La5IrAg2 (Pbam), Mössbauer hyperfine parameters of 193Ir; r2SCAN; isomeric shift of iridium referred to Ir metal: 3.16 mm/s
Co4Ni7Ir (P-1), Mössbauer hyperfine parameters of 193Ir; r2SCAN; isomeric shift of iridium referred to Ir metal: 1.16 mm/s
WNi2Ir (Pmmn), Mössbauer hyperfine parameters of 193Ir; r2SCAN; isomeric shift of iridium referred to Ir metal: 1.32 mm/s
La6RuIrPt2 (R3), Mössbauer hyperfine parameters of 193Ir; r2SCAN; isomeric shift of iridium referred to Ir metal: 3.50 mm/s
Zr6IrGa2 (P-62m), Mössbauer hyperfine parameters of 193Ir; r2SCAN; isomeric shift of iridium referred to Ir metal: 2.71 mm/s
YIr2Al10 (Cmcm), Mössbauer hyperfine parameters of 193Ir; r2SCAN; isomeric shift of iridium referred to Ir metal: 0.18 mm/s
Eu3Ir4Ge4 (I-43m), 193Ir Mössbauer spectrum; r2SCAN; isomeric shift of iridium referred to Ir metal: -0.22 mm/s
Co3Ir (P6_3/mmc), Mössbauer hyperfine parameters of 193Ir; r2SCAN; isomeric shift of iridium referred to Ir metal: 0.65 mm/s
NiRuIr2 (Pmmm), Mössbauer hyperfine parameters of 193Ir; r2SCAN; isomeric shift of iridium referred to Ir metal: 0.77 mm/s
AgZnIrF6 (P-31c), Mössbauer hyperfine parameters of 193Ir; r2SCAN; isomeric shift of iridium referred to Ir metal: -3.08 mm/s
NbFe4Ir (F-43m), Mössbauer hyperfine parameters of 193Ir; r2SCAN; isomeric shift of iridium referred to Ir metal: 0.32 mm/s; iridium quadrupole splitting Δ: 0.00 mm/s
Zr6IrBi2 (P-62m), Mössbauer hyperfine parameters of 193Ir; r2SCAN; isomeric shift of iridium referred to Ir metal: 2.60 mm/s
EuIr2 (Fd-3m), Mössbauer hyperfine parameters of 193Ir; r2SCAN; isomeric shift of iridium referred to Ir metal: 1.25 mm/s
AgIrO3 (P-1), Mössbauer hyperfine parameters of 193Ir; r2SCAN; isomeric shift of iridium referred to Ir metal: -0.35 mm/s
YIr4In (F-43m), Mössbauer hyperfine parameters of 193Ir; r2SCAN; isomeric shift of iridium referred to Ir metal: 0.54 mm/s
K2GdIrO6 (Fm-3m), Mössbauer hyperfine parameters of 193Ir; r2SCAN; isomeric shift of iridium referred to Ir metal: 1.64 mm/s; iridium quadrupole splitting Δ: 0.00 mm/s
Ti8Ir2Ga (C2/m), Mössbauer hyperfine parameters of 193Ir; r2SCAN; isomeric shift of iridium referred to Ir metal: 1.82 mm/s
ScMgIrPd (P4mm), Mössbauer hyperfine parameters of 193Ir; r2SCAN; isomeric shift of iridium referred to Ir metal: 0.62 mm/s
Sc2IrCuGa4 (Amm2), Mössbauer hyperfine parameters of 193Ir; r2SCAN; isomeric shift of iridium referred to Ir metal: 0.29 mm/s
Ca3Ir2Ga4 (C2/m), Mössbauer hyperfine parameters of 193Ir; r2SCAN; isomeric shift of iridium referred to Ir metal: 0.44 mm/s
La9Rh4Ir2 (P-3c1), Mössbauer hyperfine parameters of 193Ir; r2SCAN; isomeric shift of iridium referred to Ir metal: 3.40 mm/s
Fe2Ni6Ir (C2/m), Mössbauer hyperfine parameters of 193Ir; r2SCAN; isomeric shift of iridium referred to Ir metal: 0.82 mm/s
Y2IrPdGa4 (Amm2), Mössbauer hyperfine parameters of 193Ir; r2SCAN; isomeric shift of iridium referred to Ir metal: 0.20 mm/s
La8RhIr3Au4 (R-3m), Mössbauer hyperfine parameters of 193Ir; r2SCAN; isomeric shift of iridium referred to Ir metal: 3.67 mm/s